Simulation summary

[r2SCAN] orthorhombic NbTa5 in Cmmm (remark: metallic, and in good metals electrons carry most of the heat): B/G ratio = 3.21, P-wave velocity VP = 4.28 km s⁻¹, transverse sound velocity = 2.01 km s⁻¹, average speed of sound = 2.26 km s⁻¹, characteristic Debye temperature Θ = 257 K, κ_min = 0.67 W/m-K